Pd12CuSb3 (P4/mmm), neutral Sb-on-Pd antisite (site 4 of 5), 32-atom cell / r2SCAN / average displacement of first-nearest-neighbor atoms away from the defect site 0.037 Å / maximum host-atom displacement Δr_max 0.378 Å
CZTS (Pmn21, #31), Nb_Sn, substitution level 1/4 / LDA / calculated widest gap in the density of states around EF 0.606 eV / calculated ε(lowest unoccupied) − ε(highest occupied) 0.000 eV
NiPdTl12 (I4/mmm, #139) / HSE06 / calculated energy gap 0.00 eV
Cd2Zn2Hg2S3Se3 (Cm, #8) / Stillinger-Weber (force field) / speed of sound (shear waves, polycrystal) 2.143 km s⁻¹ / θD^el 245.1 K
SrMo6S8 (R-3), P substituting for S (3-fold site), 1 in 16 / OFR2 / DOS near EF (about ±0.4 eV) 0.502 states/eV per atom
MoVS3Se (Cm), sheet, 2 layers / rVV10 (remark: doubtful) / work function φ 6.09 eV
Ta2WMo5N8 (P3m1, #156), Mo-site vanadium (site 4 of 5), doped with 20% vanadium / r2SCAN / DOS near EF (about ±0.4 eV) 0.329 states/eV per atom
FrCdCl3 (Pm-3m), In substituting for Cd, 1 in 8 / r2SCAN+rVV10 / substitution energy E_sub 0.69 eV
SrRh2SiGe (I4mm), neutral Rh vacancy, 25-atom cell, from the pure elements / PET-MAD-S 1.6 (machine-learned potential) / formation energy 2.66 eV
Co2Cu2Al3 (I4mm), neutral Co-on-Cu antisite (next to 5 Al, 5 Co and 4 Cu), 35-atom cell / PBEsol / average displacement of first-nearest-neighbor atoms away from the defect site -0.017 Å / maximum host-atom displacement Δr_max 0.043 Å
Mn3Co2(001) slab (C2/c, #15), d_slab = 5.8 Å / optPBE-vdW (remark: doubtful) / work function φ 4.72 eV
NaLiCaMgBr6 (R3, #146) / OFR2 / effective mass of electrons 0.35 m0